| Formula | Space group | Functional | Volume [Å^3/atom] |
|---|---|---|---|
| PdCuSn2 | P-3m1 | PBE | 20.0 |